Simulation summary

## one H atom on free-standing graphene with a six-atom hole (one ring) whose 6 rim atoms each carry one H, in the landing configuration
r2SCAN+rVV10 results
distance from the sheet's mid-plane: 0.87 Å
Bader charge of H: 0.03 e
magnetic moment in the PAW sphere of H: 0.02 μB
shortest distance from the guest H to the sheet's C: 1.10 Å
largest displacement of an atom of the sheet: 0.90 Å
net spin moment: 1 μB

## one C atom on free-standing graphene with a divacancy whose 4 rim atoms are replaced by N and O in turn, at the penetration transition state
r2SCAN+rVV10 results
remark: changing places with one of the sheet's atoms may be far easier
distance from the sheet's mid-plane: 0.00 Å
Bader charge of C: 0.99 e
magnetic moment in the PAW sphere of C: 0.00 μB
shortest distance from the guest C to the sheet's N: 1.32 Å
shortest distance from the guest C to the sheet's O: 1.49 Å
largest displacement of an atom of the sheet: 0.14 Å

## one C atom on free-standing monolayer 1H-MoS2 with two S vacancies, one in each face and as close as they can be, where it lands
r2SCAN+rVV10 results
distance from the sheet's mid-plane: 0.66 Å
Bader charge of C: -1.14 e
magnetic moment in the PAW sphere of C: 0.00 μB
shortest distance from the guest C to the sheet's Mo: 1.97 Å
largest displacement of an atom of the sheet: 0.21 Å
net spin moment: 0.00 μB

## one Br atom on free-standing graphene with a six-atom hole (one ring), where it lands
r2SCAN+rVV10 results
distance from the sheet's mid-plane: 0.00 Å
Bader charge of Br: 0.29 e
magnetic moment in the PAW sphere of Br: 0.01 μB
shortest distance from the guest Br to the sheet's C: 1.91 Å
largest displacement of an atom of the sheet: 0.12 Å
net spin moment: 1 μB

## one Cs atom on defect-free freestanding single-layer GaSe, in its adsorbed configuration
r2SCAN+rVV10 results
remark: this method missed its lab check
distance from the sheet's mid-plane: 5.16 Å

## one N atom on suspended graphene with a hexavacancy whose 6 rim carbons are each passivated by one H, at a site where it displaces an atom of the sheet
r2SCAN+rVV10 results
remark: bonds of the sheet break open
distance from the sheet's mid-plane: 1.17 Å
lateral distance from the defect's centre: 1.86 Å
shortest distance from the guest N to the sheet's H: 1.02 Å
shortest distance from the guest N to the sheet's C: 1.30 Å

## one Ar atom on free-standing monolayer h-BN with a 13-atom hole (the three rings about one B) whose 9 rim atoms each carry one H, noncovalently adsorbed
r2SCAN+rVV10 results
distance from the sheet's mid-plane: 0.75 Å
lateral distance from the defect's centre: 0.10 Å
Bader charge of Ar: 0.00 e
shortest distance from the guest Ar to the sheet's H: 3.00 Å
largest displacement of an atom of the sheet: 0.07 Å
net spin moment: 0.00 μB

## one Hf atom on free-standing monolayer 1T-TiS2 with two S vacancies, one in each face and as close as they can be, at the transition state for passing through
r2SCAN+rVV10 results
distance from the sheet's mid-plane: 1.78 Å
Bader charge of Hf: 1.66 e
shortest Hf-S distance: 2.32 Å
shortest Hf-Ti distance: 2.70 Å
deformation energy of the sheet: 1.38 eV